formula, case, method, remark, segregation-induced change in GB specific resistance [fΩ m²], resistance-area product [fΩ m²], mean electron reflectance [%], Landauer conductance per unit area [×10¹⁵ S/m²]
F at the Σ13(510)[001] symmetric tilt GB in bcc W, "interstitial dopant, areal concentration 3.91×10¹⁸ m⁻²", LAK + Landauer transport, the same calculation in r2SCAN missed its lab check on pure metals' clean boundaries; may not be converged, 1.54, 2.39, 65.0, 0.2716
S at the Σ5 (001) twist grain boundary in fcc Ir, "substituting for Ir, 1.35 solute atoms per nm²", PBEsol + Landauer transport, the same calculation in r2SCAN missed its lab check on pure metals' clean boundaries; may not be converged, 0.071, 0.672, 57.8, 0.8608
magnesium at the Σ13 (510) symmetric tilt boundary about the [001] axis in fcc copper, "Cu-site substitution, solute areal density 3.07 nm⁻²", PBEsol + Landauer transport, the same calculation in r2SCAN missed its lab check on pure metals' clean boundaries; may not be converged, 0.013, 0.125, 12.4, 0.9928